Computed values

formula & symmetry & case & functional & remark & result \\
\hline
BeGaAlSe4 & I-4 & +1.6% (001) biaxial strain & r2SCAN meta-GGA & - & calculated bandgap 2.2 eV \\
WNiCuAl & F-43m & - & DFT-LDA & - & atomic volume 12 A^3/atom \\
La3O4I & P4/mmm & - & SG4 & - & Voigt–Reuss–Hill shear modulus 30.28 GPa; E_VRH 77.20 GPa; elastic stiffness c11 148.9 GPa; elastic stiffness c12 52.15 GPa; elastic stiffness c13 25.21 GPa \\
Sc6Sn2O & Fm-3m & - & PET-OMAD-S (machine-learned potential) & - & atomic volume 19 A^3/atom \\
SrLa & P4/nmm & - & revTPSS & - & density of states within about 0.2 eV of the Fermi energy 1.223 states/eV per atom \\
Zn2CdSe3 & I212121 & - & PET-OMat-S (machine-learned potential) & - & ZnSe–CdSe mixing energy (P6222 endmembers as reference) 12.90 meV/atom \\
Rb3TlCl4 & I4/mmm & -3% (100) biaxial strain & r2SCAN meta-GGA & - & calculated bandgap 4.1 eV \\
CaCd2GeSi & I4mm & - & HSE06 hybrid DFT & - & calculated bandgap 0.0 eV \\
CSi7 & R3 & - & DFT (PBEsol) & - & density of states within about 0.2 eV of the Fermi energy 0.162 states/eV per atom \\
NbF4 & I4/mmm & - & r2SCAN+D3(BJ) & - & atomic volume 13 A^3/atom \\
Ti2Nb2C3 & I4/mmm & - & r2SCAN meta-GGA & - & density of states within about 0.2 eV of the Fermi energy 0.566 states/eV per atom \\
CuPt-type In0.5Al0.5P & - & pressure: 4 GPa & r2SCAN meta-GGA & - & atomic volume 22 A^3/atom \\
Zr4TiNb3Ge4 & I-42m & - & r2SCAN meta-GGA & - & atomic volume 19 A^3/atom \\
La4Lu2O9 & P-3m1 & - & r2SCAN meta-GGA & - & reciprocal of the direction-averaged inverse hole effective mass 2.008 mₑ \\
AlGa3S2Te4 & P1 & - & optB88-vdW & doubtful: it includes the strain energy of another functional's geometry & Ga2STe2–Al2STe2 mixing energy (Imm2 endmembers as reference) 1.551 meV/atom \\
CoPtF6 & R-3 & +0.8% (10-10) biaxial strain & r2SCAN meta-GGA & without LO-TO splitting & highest phonon wavenumber at q = 0 (without LO–TO splitting) 556 cm^-1 \\